First-principles data

gaseous TeH(hmds), name: (bis(trimethylsilyl)amido)hydridotellurium | binary-encounter-Bethe (BEB) theory on G0W0 levels//ωB97X-D3(BJ) (remark: not checked against measurements) | total ionisation cross section σ_ion for 50 eV electrons 33.7 Å² | total ionisation cross section σ_ion for 70 eV electrons 34.6 Å² | total ionisation cross section σ_ion for 100 eV electrons 32.8 Å² | total ionisation cross section σ_ion for 200 eV electrons 25.0 Å² | total ionisation cross section σ_ion for 500 eV electrons 14.2 Å² | total ionisation cross section σ_ion for 1000 eV electrons 8.49 Å²
the gas-phase ligand exchange SiBr4 + In(CH3)3 → SiBr3CH3 + In(CH3)2Br | ωB97X-D3(BJ) | entropy of reaction at 298 K and 1 bar 1.9 J/(mol K) | ZPE contribution to the enthalpy of reaction 6.4 kJ/mol
the reaction Ru(Me-amd)(CO)* → Ru(CO)* + Me-amd* on Ru(10-15) precovered with 11.8 O per nm², 1.35 nm² cell, Me-amd: N,N'-dimethylacetamidinate | r²SCAN+rVV10//rev-vdW-DF2 (remark: this method puts whole depositions too far uphill; the layer rearranges into a higher form than its reference, and a lower one may exist; the search may have missed a lower arrangement of the layer) | reaction energy with each species adsorbed separately -1.88 eV
GaP, complex formed by zinc incorporated on the gallium sublattice and magnesium incorporated on the gallium sublattice, charge -1, spin 1/2, about Cs symmetry, nucleus: Mg with 4 P at 2.45 to 2.52 Å, part of the defect, 2.52 Å from the atom with the most spin | PBEsol on HSE06 geometries (remark: probably depends on the cell's size) | ²⁵Mg quadrupolar coupling constant C_Q 3.33 MHz | atomic spin population (Voronoi partitioning) 0.029 electrons
AuAl2 (Fm-3m), He trapped at a vacancy of Au, He next to 8 Al and 5 Au, including the vacancy's formation, He taken from He gas, removed Au referred to the pure element | r2SCAN (remark: not checked against measurements; a site further from the vacancy may bind it more) | solution energy without ZPE correction 4.25 eV | ZPE-corrected solution energy 4.35 eV
GaAs, diffusion of interstitial germanium, path: the lowest for long-range travel, charge 0 | HSE06 (remark: the same calculation in r2SCAN missed its lab check) | volume of migration, defined as +∂E_m/∂p -3.9 Å³ | lowest slope of migration energy vs. tensile biaxial strain in the (001) plane among hop orientations 19 meV/% | highest slope of migration energy vs. tensile biaxial strain in the (001) plane among hop orientations 23 meV/% | smallest signed change in migration barrier per unit tensile strain over all orientations, uniaxial stress along [110] 1 meV/% | largest (most positive) strain coefficient of the migration energy among orientations, under uniaxial tension along [110] 22 meV/%
gas-phase dissociative electron attachment e⁻ + ZrH(iPr)3 → Zr(iPr)3 + H⁻ | ωB97M-V//ωB97X-D3(BJ) (remark: not checked against measurements) | minimum energy thermochemically required for the reaction at 0 K 2.54 eV
cleavage of the Ti–O bond by aqueous F⁻ in the Ti(OH)3-OTi(OH)3 cluster model of TiO2, alternative path (not the lowest found) with the incoming ligand adding to the metal first, 6 extra explicit waters, 1 M etchant | ωB97M-V/C-PCM//B3LYP-D4 (remark: this method missed its lab check; the metal has fewer neighbors than in many solids, so may react far more easily than its film; the metal may hold too few waters; ωB97M-V's barriers on metals are below measured ones; forms with a further bridge, which can be much lower, were left out) | Gibbs free energy barrier at 25 °C (largest rise from the reactants or any preceding minimum) 45.0 kJ/mol
Mo3Si (#223), vacancy-mediated migration of osmium, substitutional on the Mo site, paired with V_Mo | r2SCAN (remark: not checked against measurements; an upper bound; activation energies built on it missed their lab check) | E_m (3D) 3.07 eV | energy of the highest solute–vacancy exchange transition state above the lowest-energy solute–vacancy pair 2.61 eV
β-Si3N4(0001) surface with 6.0 NH2 and 6.0 NH groups per nm², O atom (in a molecule with no bond to the surface; bonded to C and Hf; O-C 1.43 Å, O-Hf 1.94 Å; one of 3 alike) of intact adsorbed Hf(OtBu)4, coverage 0.67 × 10¹⁴ cm⁻² | r²SCAN ΔSCF on r²SCAN+rVV10 geometries (remark: not checked against measurements) | core-level O 1s binding-energy shift (relative to O bonded to C and Hf in gaseous Hf(OtBu)4) -0.58 eV | initial-state part of the O 1s shift (relative to O bonded to C and Hf in gaseous Hf(OtBu)4) 0.19 eV | final-state (screening) part of the O 1s shift (relative to O bonded to C and Hf in gaseous Hf(OtBu)4) -0.77 eV
Bi(C2O4)(H2O)6+ = Bi(C2O4)(OH)(H2O)3 + 2 H2O + H+ (aqueous), ligand, in any protonation state: oxalate | PBE0-D3(BJ)/SMD//B3LYP-D4 with 12 explicit outer waters (remark: the same calculation in ωB97M-V/SMD missed its lab check; the method's mean absolute error on like measurements is 2.2 log units) | acid dissociation exponent at 25 °C 4.4
a-MgSiO3, reaction Si-O + H2 → Si-H + H-O of one molecule with one Si-O bond, for cleavage of one typical Si–O bond of length 1.63 Å, Si center bound to 4 O, departing O bound to 1 Si and 2 Mg, angles at O of 117° and 125° to the bond | r²SCAN+rVV10 (remark: this method missed its lab check on reaction energies; a learned potential made the glass; other bonds change too; the search is unsure in glasses with a metal) | ΔE_rxn (vs. free molecule + empty glass, negative = favourable) 1.82 eV
C diffusion along the Σ9 (221)[1-10] symmetric tilt grain boundary in fcc Ag | r2SCAN (remark: this method missed its lab check) | energy change on segregation from the lowest-energy site in bulk Ag (negative if energetically favourable) -0.31 eV
the reaction Al(CH3)2Cl* → Al(CH3)2* + Cl* on Al-terminated θ-CuAl2(001) precovered with 8.2 Cl per nm², 1.46 nm² cell | rev-vdW-DF2 (remark: this method missed its lab check on clean surfaces' barriers; the surface itself rearranges; the layer rearranges into a higher form than its reference, and a lower one may exist; only an estimate, as no saddle converged) | E_a from the adsorbed reactant 1.40 eV | energy of the activated complex relative to the reactant in the gas phase 0.97 eV
cassiterite (SnO2), magnesium incorporated on the tin sublattice, μ_tot(q = 0) = 2 μB, μ_tot(q = -1) = 1 μB | HISS (remark: such values missed their lab check) | energy released on relaxing charge state 0 from the equilibrium geometry of charge state -1 to its own 1.39 eV | dimensionless Huang–Rhys coupling constant S for the defect relaxing in charge state 0 from its charge -1 geometry 42 | effective phonon energy at charge 0, 0/-1 configuration coordinate 29 meV | energy released on relaxing charge state -1 from the equilibrium geometry of charge state 0 to its own 1.47 eV | dimensionless Huang–Rhys coupling constant S for the defect relaxing in charge state -1 from its charge 0 geometry 40 | effective phonon energy at charge -1, 0/-1 configuration coordinate 33 meV
α-Ga2O3 (R-3c) doped with Zr on 3.12% of the Ga sites (1.3×10²¹ cm⁻³), regularly spaced neutral dopants, constrained to the pristine r2SCAN cell, no SO coupling | TASK on r²SCAN geometries (remark: not checked against measurements) | M_rms·V_cell for dopant scattering of electrons (q = 0.70 Å⁻¹, states 1.31 eV from E_c) 52 eV Å³
cubic diamond (C), oxygen interstitial defect, neutral charge state | r²SCAN + T-matrix (remark: not checked against measurements; rough, as an atom is too loosely held to be harmonic) | lowest-lying phonon scattering resonance frequency, phase-shift derived, sharp or broad 3.6 THz
amorphous In-Ga-Zn-O (In:Ga:Zn = 1:2:1), O atom (bonded to 2 Ga and 1 Zn; 3.97 Å from the defect) at interstitial H (charge -1; as a hydroxyl; nearest metals Ga at 2.4 Å, Ga at 2.5 Å, In at 3.1 Å, Ga at 3.3 Å and Ga at 3.3 Å) | LAK on r²SCAN geometries (remark: such values missed their lab check; a learned potential made the glass; metals trap two of the electrons, and in HSE06 such forms are almost never as stable as charge +1; includes a lasting rearrangement of the glass) | ¹⁷O quadrupole coupling constant (C_Q) 4.83 MHz
hydroxylated monoclinic ZrO2(001), with 7.5 bridging OH per nm², after adsorbing 5.6 HCl per nm², removal of one surface atom as H2O(g), 1.07 nm² cell | HSE06//r²SCAN+rVV10 (remark: not checked against measurements; a rebuilt layer, which a real surface needn't reach; an upper bound) | ΔE_removal at the most favorable site found, with any ligands drawn from the surface 0.94 eV
Co substituting for Ni at the Σ3 (111)[1-10] symmetric tilt grain boundary in CsCl-type NiAl, solute concentration per unit boundary area: 3.52 nm⁻² | LDA (remark: the functionals differ on the solute's moment) | moment on the Co solute atom 0.00 μB
HfZrO4 (Pc), vacancy of Hf, net spin 1 μB at charge -3 and 0 μB at charge -4 | HISS (remark: one charge is never the lowest (negative U); such values missed their lab check) | FWHM at 0 K of the luminescence from electron capture by a centre of charge -3 0.62 eV
ZnO, complex formed by a hydrogen interstitial defect and a vacant zinc site, μ_tot(q = 0) = 1 μB, μ_tot(q = -1) = 0 μB | HSE06 | E(0/1-) - E_VBM 0.66 eV | E_CBM - E(0/1-) 1.88 eV
α-quartz SiO2, complex formed by a vacant oxygen site and fluorine incorporated on the oxygen sublattice, spin state with total moment 0 μB for defect charge +3 and 1 μB for defect charge +2, metastable form of the defect at charge +3 | DD-r²SCAN (remark: one charge is never the lowest (negative U); the pair isn't bound at some charges; an unsure charge correction; such values missed their lab check) | vertical transition energy for radiative electron capture, initial charge state +3 4.65 eV | vertical excitation energy from the VBM to the defect level, initial charge state +3 5.93 eV
intralayer Re interstitial in free-standing monolayer 2H-WSe2 | HSE06 (remark: the same atoms are lower as another defect; its charges may be different centres; such values missed their lab check) | E(0/1-) - E_VBM 1.36 eV | E_CBM - E(0/1-) 0.72 eV | (0/-1) charge transition level relative to the vacuum level -4.11 eV